Q: What does G0W0 from r2SCAN give for Hf4In5Al (P4/m)?
A: The lifetime of electrons at 2 eV by G0W0 is 8.0 fs, the inelastic mean free path of electrons at 2 eV by G0W0 is 2.9 nm, the inelastic mean free path of electrons at 5 eV by G0W0 is 0.67 nm, the lifetime of holes at 2 eV by G0W0 is 6.3 fs and the inelastic mean free path of holes at 2 eV by G0W0 is 2.6 nm.

Q: What does AMSET without the carriers' screening of phonons (r2SCAN's bands fitted to HSE06's, with spin-orbit coupling) give for rhombohedral AlAsSeZn (R3m)?
A: The mobility of holes at 900 K by AMSET is 14 cm²/(V s), the peak power factor with holes at 900 K by AMSET is 21.6 μW/(cm K²), the Seebeck coefficient with 10¹⁹ holes per cm³ at 900 K by AMSET is 457 μV/K, the peak figure of merit with holes at 900 K for an assumed lattice is 0.86, the mobility of holes at 900 K by AMSET along the second-best axis is 18 cm²/(V s) and the rate at which polar phonons scatter holes in the pure crystal at 900 K is 156.8 per ps.